{"formula": "silicon(IV) oxide", "sg": "I41/amd", "case": "under an applied pressure of 4 GPa", "xc": "PBE", "remark": "doubtful: it includes the strain energy of another functional's geometry", "enthalpy relative to the P41212 phase [meV atom⁻¹]": 90.49}
{"formula": "Ti2CS2", "sg": "I4/mmm", "xc": "PET-MAD-S 1.6 (machine-learned potential)", "remark": "doubtful: it includes the strain energy of another functional's geometry", "formation energy per atom [eV/atom]": -0.90}
{"formula": "TaNbO4", "sg": "Cmmm", "xc": "r2SCAN", "V/N [Å³/atom]": 11.8}
{"formula": "Al4NP3", "sg": "R3m", "xc": "GFN1-xTB (tight binding)", "V/N [Å³/atom]": 19.4}